Computed values

Compound & System & Theory & Remark & Minimum C–Ca interatomic distance in charge state -3 [angstrom] & off-centre displacement of the C atom at charge -3 [angstrom] \\
\hline
cubic calcium fluoride & carbon on the fluorine site & DFT-r2SCAN & this charge state isn't settled & 2.19 & 0.00 \\